We ran r2SCAN with HSE06 band edges on S_O in silver dimolybdate (space group P1̄, triclinic) (lattice site 2i, frac. coords [0.14, 0.75, 0.84]) (remark: further charges may be stable) and found that its transition level above valence band (+4/+3) is 0.25 eV, its transition level below conduction band (+4/+3) is 2.83 eV, its transition level above valence band (+3/+2) is 0.36 eV, its transition level below conduction band (+3/+2) is 2.73 eV, its transition level above valence band (+2/+1) is 0.67 eV and its transition level below conduction band (+2/+1) is 2.42 eV.

When Va_C in C₆H₃Cl₂OTl (space group P2₁/c, monoclinic) (4e site (0.46, 0.19, 0.6)) is calculated with HSE06 (remark: further charges may be stable), the transition level above valence band (+1/0) is 0.39 eV and the transition level below conduction band (+1/0) is 3.40 eV.